DFT results

At the r²SCAN level, an O atom (bonded to 1 Ga and 2 Zn; 3.15 Å from the defect) at an O vacancy (charge +2; the missing O was bonded to 1 Ga and 2 Zn; nearest metals Zn at 2.0 Å, Ga at 2.0 Å, Zn at 2.2 Å, Ga at 3.2 Å and Zn at 3.2 Å) in amorphous Ga-Zn oxide (Ga:Zn = 1:2) (remark: such values missed their lab check; a learned potential made the glass; includes a lasting rearrangement of the glass) shows a ¹⁷O quadrupole coupling constant (C_Q) of 4.60 MHz and an electric-field-gradient (EFG) asymmetry η of 0.37. According to HSE06 on r2SCAN geometries, an O atom (bonded to 2 Ga and 1 Zn; 3.34 Å from the defect) at interstitial H (charge +1; as a hydroxyl; nearest metals Zn at 2.3 Å, Zn at 2.5 Å, Ga at 2.7 Å, Ga at 3.0 Å and In at 3.0 Å) in melt-quenched amorphous InGaZnO4 (quench rate 270 K/ps) (remark: such values missed their lab check; a learned potential made the glass) has a ¹⁷O quadrupole coupling constant (C_Q) of 5.16 MHz.